When an isolated H solute atom in Nb4AlC2 [Cmcm, no. 63] is calculated with r²SCAN, the enthalpy of solution of H substituting for C is 0.41 eV, the C-site substitutional solution enthalpy of H at solute saturation is 0.89 eV and the misfit volume of substitutional hydrogen on the carbon sublattice is -0.9 Å3.

We ran r²SCAN on ZrCoP [Pnma, no. 62] and found that its G is 124 GPa and its modulus of elasticity in tension is 309 GPa.

We ran r²SCAN on TiWNi6 [P-6m2, no. 187] and found that its mean atomic volume is 11.5 Å³ per atom.

When a (001)-oriented Cr3AlB4 surface [Pmmm, no. 47] is calculated with r²SCAN, the r2SCAN-calculated hydrogen adsorption energy ΔE_H is -0.47 eV, the E_ads of OH (r2SCAN) is -1.838 eV and the E_ads(H) − E_ads(OH) (r²SCAN) is 1.37 eV.

We ran r²SCAN on the (100) surface of MnFeP2 [Pmc21] and found that its E_vac − E_F is 5.07 eV.

When NaLaTe2O8 [I-4] is calculated with HSE, the formation energy is -1.63 eV atom⁻¹.

When Li5Ni2CoMn2O10 [P1, no. 1] is calculated with r²SCAN+U+rVV10, the formation energy is -1.88 eV atom⁻¹.

When Rb3Cu8Se6 [C2/m, no. 12] is calculated with r²SCAN+rVV10, the Wulff shape elongation is 1, the ECS flatness is 1.238, the proportion of the equilibrium particle surface occupied by the dominant facet type is 22 %, the average surface energy γ_avg of the Wulff particle is 0.44 J/m², the formation energy ΔE_f for a 5 nm crystallite is -0.481 eV atom⁻¹ and the sphericity of the Wulff shape is 0.92.

We ran RPBE on a (001)-oriented Sr4AuCd3 surface [Pmm2, no. 25] and found that its DFT-RPBE adsorption energy E_ads of N is -0.13 eV.

When a (011)-oriented ScNiCu surface [Cmcm, no. 63] (no spin) is calculated with r²SCAN, the surface energy γ is 1.57 J/m².

When InB3O6 [C2] is calculated with r²SCAN, the D_calc is 3.37 g/cm3, the energy above the lowest-energy combination of other phases is 43 meV/atom and the atomisation energy per atom is 6.17 eV atom⁻¹.

We ran r²SCAN on Na2La2Ti3O10 [I4/mmm] and found that its net magnetic moment μ is 0.00 μB per atom.

We ran r²SCAN on urusovite (CuAlO(AsO4)) and found that its formation energy is -1.82 eV atom⁻¹.

We ran r²SCAN on Co4In13 [C2/m, no. 12] and found that its G is 19 GPa and its modulus of elasticity in tension is 51 GPa.

We ran r²SCAN on a neutral Pt vacancy in Ni7PtSi8 [P-1, no. 2] (Pt-rich) and found that its defect formation enthalpy ΔH_f is 2.59 eV.

When perovskite CaZrS3 [Pnma, no. 62] is calculated with r²SCAN, the mean atomic volume is 22.3 Å³ per atom.

We ran r²SCAN on fcc Pt and found that its bulk modulus B is 272 GPa. Experiment gives it a bulk modulus of 276 GPa (fcc, 298 K, annealed).

We ran r²SCAN+DMFT at 600 K with a fixed double counting, paramagnetic on L21 Co2MnAl (double counting: fixed, kelvin: 600) and found that its charge gap of the paramagnetic DMFT solution is 0.0 eV, its maximum persistent local magnetic moment along one axis in the paramagnetic state (DMFT) is 3.18 μB and its largest equal-time local moment along one axis in DMFT is 3.41 μB.

We ran HSE06 without dispersion (on r²SCAN+rVV10's structures) on Nb3Te4S2 [C2/m, no. 12] (scheme: MBD-FI, parts: layers) and found that its HSE06 exfoliation energy without dispersion correction is 2.5 meV/Å^2.

When Y2Ni3 [Cmce, no. 64] is calculated with r²SCAN, the net magnetic moment μ is 0.00 μB per atom.

When BaCaAg3 [Cmcm] is calculated with GGA-PBEsol, the bulk modulus B is 39 GPa.

When Mg15ZnNb32O96 [C2] is calculated with r²SCAN, the formation energy is -2.97 eV atom⁻¹.

We ran r²SCAN on SrAu2O4 [I4_1/a, no. 88] and found that its D_calc is 9.22 g/cm3, its energy above the lowest-energy combination of other phases is -220 meV/atom and its atomisation energy per atom is 4.10 eV atom⁻¹.

We ran r²SCANh on Mg8Cd8O15Se [P1] and found that its mean atomic volume is 11.7 Å³ per atom.